First-principles data

Task: estimate the RPBE on r2SCAN geometries result for Bi_i in amorphous Ti38B25N37 (relaxation started from the biggest holes in the network, averaged over sites) (remark: not checked against measurements; a learned potential made the glass).
Answer: formation energy in the Bi-rich limit (bulk Bi reference) 3.42 eV

Q: What does PBEsol on r2SCAN geometries give for an extra Rh atom in amorphous ZrSiO4 (charge +2, Fermi level at mid-gap, mean over cells' lowest sites) (remark: not checked against measurements; a learned potential made the glass)?
A: The formation energy in the Rh-rich limit (bulk Rh reference) is 2.87 eV and the solution energy relative to a free rhodium atom is -3.80 eV.